Computed values

diffusion of the pair of substitutional Cu and a vacancy on Si sites along the coincidence interface of tetragonal WSi2(110) with Ti-terminated TiN(111), matched at 4:9 surface cells, rotated by 0.2°, TiN strained by 1.2% and 0.4% by DFT (PBEsol) (remark: the same calculation in r2SCAN missed its lab check; an idealized interface) => segregation energy referenced to the identical defect in bulk WSi<sub>2</sub> (negative values favor segregation) -0.47 eV